First-principles data

r²SCAN predicts that cubic double perovskite Ba2O6UZn has a non-SOC r2SCAN band gap of 1.95 eV.
r²SCAN predicts that ClF4Na5 (C2/m) has a non-SOC r2SCAN band gap of 5.26 eV.
r²SCAN predicts that BiLaO3 (Pnma) has a non-SOC r2SCAN band gap of 3.26 eV.
r²SCAN predicts that BaSe2 (I4/mmm) has a non-SOC r2SCAN band gap of 1.36 eV.
r²SCAN predicts that CsAlSiO4 (Pna21) has a non-SOC r2SCAN band gap of 5.38 eV.
r²SCAN predicts that Al2CdSeTe3 (P1) has a non-SOC r2SCAN band gap of 2.23 eV.
r²SCAN gives BiPdScSe3 (P2_1/m) a non-SOC r2SCAN band gap of 0.18 eV.
r²SCAN predicts that Ta2O3(SeO4)2 (R-3m) has a non-SOC r2SCAN band gap of 3.40 eV.
r²SCAN gives AcCdOSb (P4/nmm) a non-SOC r2SCAN band gap of 0.94 eV.
r²SCAN predicts that CaO2Zn (Pnma) has a non-SOC r2SCAN band gap of 2.69 eV.
r²SCAN gives C24H42As2Br2Pd (P-1) a non-SOC r2SCAN band gap of 2.27 eV.
r²SCAN gives Bi2K2Se6Sn (P-31m) a non-SOC r2SCAN band gap of 0.94 eV.
r²SCAN predicts that C6H6N4S4 (C2/c) has a non-SOC r2SCAN band gap of 3.49 eV.
r²SCAN gives AuKMgSe2 (Cmme) a non-SOC r2SCAN band gap of 2.42 eV.
r²SCAN gives Sc2S2IBr (Pmm2) a non-SOC r2SCAN band gap of 2.03 eV.
r²SCAN gives PdC10N2H10Cl6 (P-1) a non-SOC r2SCAN band gap of 2.09 eV.
r²SCAN gives AsHSr2 (P2_1/c) a non-SOC r2SCAN band gap of 1.83 eV.
r²SCAN gives O7P2Pd (P2_1/c) a non-SOC r2SCAN band gap of 1.31 eV.
r²SCAN gives IIn2LiS3 (Cm) a non-SOC r2SCAN band gap of 1.73 eV.
r²SCAN gives C12H10CuIN6 (P-1) a non-SOC r2SCAN band gap of 1.21 eV.
r²SCAN predicts that Cl8Ga2NaRb (R-3) has a non-SOC r2SCAN band gap of 5.25 eV.
r²SCAN gives CaO5Ti2 (Pbam) a non-SOC r2SCAN band gap of 3.10 eV.
r²SCAN predicts that palmierite (potassium lead sulfate) has a non-SOC r2SCAN band gap of 5.14 eV.
r²SCAN gives BaS4Sc2 (Cmcm) a non-SOC r2SCAN band gap of 1.22 eV.
r²SCAN predicts that Ca2N2O11Ti6 (Cm) has a non-SOC r2SCAN band gap of 2.62 eV.
r²SCAN predicts that Ba4GaO8Ta (Cmmm) has a non-SOC r2SCAN band gap of 3.81 eV.
r²SCAN predicts that K4Nb3O12Pa (Im-3m) has a non-SOC r2SCAN band gap of 2.55 eV.
r²SCAN predicts that C12H12O3 (P-1) has a non-SOC r2SCAN band gap of 2.31 eV.
r²SCAN gives Na3GaSe3 (P21/c) a non-SOC r2SCAN band gap of 2.85 eV.
r²SCAN gives K4BeBi2 (R-3m) a non-SOC r2SCAN band gap of 1.01 eV.
r²SCAN predicts that IrRb3Rh2Se6 (C2/m) has a non-SOC r2SCAN band gap of 1.06 eV.
r²SCAN gives NaSScSe (R3m) a non-SOC r2SCAN band gap of 1.74 eV.